MgAlO(PO4) in C2/c, #15 by r2SCAN -> volume per atom 10.1 Å³ per atom
Y2VO4(PO4) in I-4m2, #119 by r2SCAN+U -> heat of formation -3.30 eV atom⁻¹
NbIBr2Cl in Immm, #71 by HSE06 -> computed electronic band gap 1.58 eV
NaCr5Se8 in C2/m, #12 by r2SCAN -> maximum eigenvalue of the hole effective-mass tensor 10.9 mₑ, DOS effective mass m_d* for holes 1.78 mₑ, splitting between the top two valence bands at the VBM 0.06 eV, closest approach in energy of the top valence band to the next lower band around the VBM 0.03 eV